Computed values

1. a regular Si-O bond near the interface of nitrided SiO2 on Si(001), 0.9 Å into the amorphous SiO2 from interface 1, total charge 0, reaction: among the atoms of Si-O + HF, a step that breaks F-H and forms Si-F and O-H: HSE06 (remark: one path at one site in one model; a more direct path may be much lower; not checked against measurements) forward barrier 1.69 eV, reverse barrier 0.60 eV
2. germanium dangling bond with two Si back-bonds and one Ge back-bond near the SiO$_{2}$/Si$_{0.5}$Ge$_{0.5}$(001) interface, Si$_{0.5}$Ge$_{0.5}$ relaxed, 0.9 Å into the Si0.5Ge0.5 from interface 1, total charge 0, reaction: Ge-H + H′2 → Ge-H′ + HH′: HSE06 (remark: one path at one site in one model; HSE06 and r2SCAN have different tops; this method missed its lab check) forward barrier 2.80 eV, reverse barrier 2.80 eV
3. near-interfacial oxygen vacancy in the Al$_{2}$O$_{3}$/Ge(001) system, 2.5 Å into the amorphous Al2O3 from interface 1, the upper (001) face of Ge against Al2O3, total charge +1, reaction: H in the O vacancy → the vacancy + H on a nearby anion: HISS (remark: one path at one site in one model; an end point may not be fully relaxed; more than one step, with one saddle converged; the path dips below its start; not checked against measurements) forward barrier 2.33 eV
4. near-interface Hf-O bond (regular, non-defective) in the HfO$_{2}$/InP(001) stack with the In-terminated substrate, 3.0 Å into the amorphous HfO2 from interface 1, the upper cation-terminated (001) face of InP against HfO2, total charge 0, reaction: Hf-O + H2 → Hf-H + H-O: HISS (remark: one path at one site in one model; the bonds that change differ from those named; may include a change elsewhere in the stack; not checked against measurements) forward barrier 0.59 eV, reverse barrier 0.75 eV, reaction energy (final less initial state) -0.16 eV